At the optB88-vdW on rev-vdW-DF2 geometries level, an ordered monolayer of the phosphonic acid C2H7O3P (R-PO(OH)2 → RPO3H* + H*, R = ethyl, H* on a surface anion) on clean AlN(10-10) surface (remark: not checked against measurements; a small difference, which magnifies errors; at one density or more, protons moved, so the layer isn't quite the equation's product) shows a reaction energy per additional molecule as coverage goes from 2.59 to 3.24 nm⁻² (negative if favourable) of -7.5 eV. According to BEEF-vdW on rev-vdW-DF2 geometries, an ordered monolayer of the carboxylic acid C7H6O2 (R-COOH → RCOO* + H*, R = phenyl, H* on a surface anion) on bare rutile TiO2(110) (remark: not checked against measurements; sensitive to the slab's thickness; a small difference, which magnifies errors) has a reaction energy per additional molecule as coverage goes from 2.61 to 3.49 nm⁻² (negative if favourable) of -1.0 eV. According to r²SCAN+rVV10 on rev-vdW-DF2 geometries, an ordered monolayer of the phosphonic acid C6H2F5O3P (R-PO(OH)2 → RPO3H* + ½ H2, R = pentafluorophenyl) on bare Al(111) (remark: not checked against measurements; a thicker slab binds a little more weakly; a small difference, which magnifies errors) has a reaction energy per additional molecule as coverage goes from 2.90 to 3.63 nm⁻² (negative if favourable) of -3.6 eV and a reaction energy per additional molecule as coverage goes from 3.63 to 4.15 nm⁻² (negative if favourable) of -3.1 eV. At the optB88-vdW on rev-vdW-DF2 geometries level, an ordered monolayer of the phosphonic acid C4H11O3P (R-PO(OH)2 → RPO3H* + ½ H2, R = butyl) on bare (111)-oriented palladium surface (remark: not checked against measurements; r2SCAN+rVV10's magnetism here may be an artefact; a small difference, which magnifies errors) shows a reaction energy per additional molecule as coverage goes from 3.81 to 4.36 nm⁻² (negative if favourable) of -0.9 eV and a reaction energy per additional molecule as coverage goes from 4.36 to 5.09 nm⁻² (negative if favourable) of -0.7 eV. At the BEEF-vdW on rev-vdW-DF2 geometries level, an ordered monolayer of the phosphonic acid C11H26NO3P (R-PO(OH)2 → RPO3H* + ½ H2, R = 11-aminoundecyl) on bare Au(111) (remark: not checked against measurements; without the herringbone reconstruction; a small difference, which magnifies errors) shows a reaction energy per additional molecule as coverage goes from 3.43 to 3.92 nm⁻² (negative if favourable) of -0.1 eV and a reaction energy per additional molecule as coverage goes from 3.92 to 4.58 nm⁻² (negative if favourable) of -0.7 eV. According to optB88-vdW on rev-vdW-DF2 geometries, an ordered monolayer of the carboxylic acid C13H23F3O2 (R-COOH → RCOO* + ½ H2, R = 12,12,12-trifluorododecyl) on clean NiAl(110) surface (remark: not checked against measurements; a small difference, which magnifies errors) has a reaction energy per additional molecule as coverage goes from 2.89 to 3.46 nm⁻² (negative if favourable) of -3.1 eV and a reaction energy per additional molecule as coverage goes from 3.46 to 4.33 nm⁻² (negative if favourable) of -3.4 eV. At the r²SCAN+rVV10 on rev-vdW-DF2 geometries level, an ordered monolayer of the thiol C6HF5S (R-SH → RS* + ½ H2, R = pentafluorophenyl) on bare (100)-oriented copper surface (remark: not checked against measurements; without the metal adatoms that real thiolates bind; a small difference, which magnifies errors) shows a reaction energy per additional molecule as coverage goes from 2.63 to 3.16 nm⁻² (negative if favourable) of -2.3 eV and a reaction energy per additional molecule as coverage goes from 3.16 to 3.94 nm⁻² (negative if favourable) of -2.5 eV. At the rev-vdW-DF2 level, an ordered monolayer of the sulfonic acid C6H6O3S (R-SO3H → RSO3* + ½ H2, R = phenyl) on bare Ag(111) (remark: not checked against measurements; a small difference, which magnifies errors) shows a reaction energy per additional molecule as coverage goes from 3.47 to 3.97 nm⁻² (negative if favourable) of -1.8 eV and a reaction energy per additional molecule as coverage goes from 3.97 to 4.63 nm⁻² (negative if favourable) of -1.7 eV. According to r²SCAN+rVV10 on rev-vdW-DF2 geometries, an ordered monolayer of the amine C6H7N (R-NH2 → RNH2*, R = phenyl) on bare tetragonal SrTiO3(001), TiO2-ended (remark: not checked against measurements; a small difference, which magnifies errors; at one density or more, not every molecule is bonded to the surface) has a reaction energy per additional molecule as coverage goes from 3.30 to 4.95 nm⁻² (negative if favourable) of -0.8 eV. At the rev-vdW-DF2 level, an ordered monolayer of the phosphonic acid C2H7O3P (R-PO(OH)2 → RPO3H* + H*, R = ethyl, H* on a surface anion) on bare wurtzite ZnO(10-10) (remark: not checked against measurements; a small difference, which magnifies errors; at one density or more, a proton has passed between the heads, so the equation gives their average form) shows a reaction energy per additional molecule as coverage goes from 2.98 to 3.98 nm⁻² (negative if favourable) of -1.8 eV. At the rev-vdW-DF2 level, an ordered monolayer of the phosphonic acid C4H11O3P (R-PO(OH)2 → RPO3H* + ½ H2, R = butyl) on bare RuAl(110) (remark: not checked against measurements; r2SCAN+rVV10's magnetism here may be an artefact; a small difference, which magnifies errors) shows a reaction energy per additional molecule as coverage goes from 3.19 to 3.99 nm⁻² (negative if favourable) of -2.0 eV. At the BEEF-vdW on rev-vdW-DF2 geometries level, an ordered monolayer of the phosphonic acid C6H6F9O3P (R-PO(OH)2 → RPO3H* + ½ H2, R = 1H,1H,2H,2H-perfluorohexyl) on bare (0001)-oriented ruthenium surface (remark: not checked against measurements; a small difference, which magnifies errors) shows a reaction energy per additional molecule as coverage goes from 2.27 to 2.65 nm⁻² (negative if favourable) of -2.6 eV and a reaction energy per additional molecule as coverage goes from 2.65 to 3.17 nm⁻² (negative if favourable) of -2.9 eV. At the rev-vdW-DF2 level, an ordered monolayer of the carboxylic acid C7H5F9O2 (R-COOH → RCOO* + ½ H2, R = 1H,1H,2H,2H-perfluorohexyl) on bare Pt(111) (remark: not checked against measurements; a small difference, which magnifies errors) shows a reaction energy per additional molecule as coverage goes from 2.50 to 3.00 nm⁻² (negative if favourable) of -0.6 eV and a reaction energy per additional molecule as coverage goes from 3.00 to 3.75 nm⁻² (negative if favourable) of -0.4 eV. At the optB88-vdW on rev-vdW-DF2 geometries level, an ordered monolayer of the sulfonic acid C6H6O3S (R-SO3H → RSO3* + H*, R = phenyl, H* on a surface anion) on bare rutile SnO2(110) (remark: not checked against measurements; sensitive to the slab's thickness; a small difference, which magnifies errors) shows a reaction energy per additional molecule as coverage goes from 2.33 to 3.11 nm⁻² (negative if favourable) of -2.3 eV. According to r²SCAN+rVV10 on rev-vdW-DF2 geometries, an ordered monolayer of the thiol C12H26S (R-SH → RS* + ½ H2, R = dodecyl) on bare (111)-oriented nickel surface (remark: not checked against measurements; a small difference, which magnifies errors) has a reaction energy per additional molecule as coverage goes from 3.85 to 4.81 nm⁻² (negative if favourable) of -2.6 eV. At the optB88-vdW on rev-vdW-DF2 geometries level, an ordered monolayer of the thiol C4H10S (R-SH → RS* + ½ H2, R = butyl) on bare (110)-oriented niobium surface (remark: not checked against measurements; a small difference, which magnifies errors) shows a reaction energy per additional molecule as coverage goes from 3.72 to 4.34 nm⁻² (negative if favourable) of -3.1 eV and a reaction energy per additional molecule as coverage goes from 4.34 to 5.21 nm⁻² (negative if favourable) of -2.0 eV. At the r²SCAN+rVV10 on rev-vdW-DF2 geometries level, an ordered monolayer of the carboxylic acid C7H6O2 (R-COOH → RCOO* + ½ H2, R = phenyl) on bare WC(0001), ending in W (remark: not checked against measurements; a small difference, which magnifies errors; at one density or more, a carboxylate has bent over, and binds through its carbon too; at one density or more, a ring has leant over, and binds through its carbons) shows a reaction energy per additional molecule as coverage goes from 3.42 to 3.90 nm⁻² (negative if favourable) of -8.1 eV and a reaction energy per additional molecule as coverage goes from 3.90 to 4.55 nm⁻² (negative if favourable) of 0.2 eV.